First-principles data

With HSE06, we obtain for GaAl5N5As (R3) a calculated smallest valence-to-conduction band gap at the same k-point of 2.821 eV.